First-principles data

At the DFT-LDA level, monoclinic ScPS₂Se₂ (space group C2) shows a transverse speed of sound in a polycrystal of 2.293 km/s and an elastic Debye temperature of 267.6 K.

According to HSE06 hybrid DFT, trigonal Mo₂B (space group P3̄1m) has an elastic Debye temperature of 581.2 K. In experiments on Mo2B (I4/mcm), the Debye temperature is 478 K (calorimetric, low-temperature specific heat).

At the DFT-LDA level, tetragonal NiFeSi₂ (space group P4/mmm) (remark: doubtful: it includes the strain energy of another functional's geometry) shows a formation energy of -0.47 eV per atom.

At the rSCAN level, orthorhombic AlV (space group Cmcm) (remark: doubtful: it includes the strain energy of another functional's geometry) shows a formation energy of -0.17 eV per atom.